Simulation summary

| Compound | Symmetry | Case | experiment | Method | Remark | Result |
|---|---|---|---|---|---|---|
| silver indium telluride | #115 | P = 1 GPa | AgInTe2 (chalcopyrite, I-42d) at ambient pressure: density = 6.12 g/cm³ (X-ray) | DFT (PBE) | - | cell parameter a 4.554 Å; lattice parameter c 6.533 Å; mass density 5.858 g/cm^3; ⟨d<sub>NN</sub>⟩ 2.785 Å; shortest bond length from In to its first coordination sphere 2.838 Å; maximum distance from In to its first-shell neighbors 2.838 Å |
| InSbS<sub>3</sub> | - | isolated sheet | - | DFT (PBE) | - | average in-plane Young's modulus of the sheet 20.73 N/m |
| RbAlSiO4 | P63 | - | - | SevenNet-l3i5 (machine-learned potential) | - | ΔH<sub>f</sub> -2.79 eV per atom |
| ordered Si<sub>0.5</sub>Ge<sub>0.5</sub> | #8 | under +3% shear between [010] and [001] | - | DFT (PBEsol) | - | electron effective mass 0.27 m0 |
| ordered In<sub>0.5</sub>Ga<sub>0.25</sub>Al<sub>0.25</sub>Sb | #156 | - | - | MACE-MPA-0 (machine-learned potential) | - | Hill shear modulus 20.85 GPa; isotropic Young's modulus in the Voigt–Reuss–Hill (VRH) scheme 54.09 GPa; C<sub>11</sub> 73.11 GPa; C<sub>12</sub> 34.98 GPa; C<sub>13</sub> 24.62 GPa; C<sub>33</sub> 85.57 GPa |
| Te2MoO9 | P-3m1 | - | - | DFT (PBE) | doubtful | volume per atom 13.8 A^3/atom |
| CrRbO<sub>2</sub> | #166 | P = 10 GPa | - | DFT (PBEsol) | - | electronic DOS in a window of about ±0.2 eV centered on the Fermi energy 0.331 states/eV per atom; mean magnitude of the group velocity on the Fermi surface 2.193 10⁵ m/s; spin polarisation in the vicinity of the Fermi level 61.30 %; maximum local spin moment 2.312 μ_B |
| ordered CuSe<sub>0.5</sub>Te<sub>0.5</sub> | #187 | - | - | r2SCAN meta-GGA | - | volume per atom 18.7 A^3/atom |
| iron(II) iodide | - | isolated sheet, biaxial strain ε<sub>∥</sub> = +1.2% | - | PW91 | - | magnetization M 1.33 μB/atom |
| ordered Mg<sub>0.5</sub>Zn<sub>0.5</sub>Sc<sub>2</sub>Se<sub>4</sub> | #216 | under biaxial strain of -3% in the (001) plane | - | PBE0 | - | calculated lowest direct bandgap 2.050 eV |
| Sn2SSe | P21/c | - | - | PET-OMat-S (machine-learned potential) | doubtful: it includes the strain energy of another functional's geometry | ΔH<sub>f</sub> -0.44 eV per atom |
| MoRe | R-3m | - | - | DFT (PBE) | - | mass density 15.20 g/cm^3; ⟨d<sub>NN</sub>⟩ 2.790 Å; cell parameter a 2.790 Å; lattice parameter c 13.72 Å; shortest interatomic distance involving Mo 2.790 Å |
| MnNi<sub>3</sub>Al<sub>2</sub> | #123 | - | - | r2SCAN meta-GGA | - | electronic DOS in a window of about ±0.2 eV centered on the Fermi energy 0.493 states/eV per atom; spin polarisation in the vicinity of the Fermi level -28.69 %; maximum local spin moment 3.750 μ_B |
| baddeleyite-type TiO2 | P21/c | +1.6% biaxial strain in the (001) plane | - | DFT (PBEsol) | - | maximum distance from O to its first-shell neighbors 2.234 Å; lattice strain Δd/d<sub>0</sub> of the (001) planes -1.144 % |
| BaSr<sub>2</sub>Zr<sub>3</sub>O<sub>9</sub> | #123 | - | - | rigid-ion Morse (force field) | - | B<sub>0</sub> 181 GPa |
| NiAs-type magnesium telluride | #194 | - | MgTe (phase not stated): band gap = 3.6 eV | DFT (PBEsol) | - | calculated energy band gap 0.82 eV |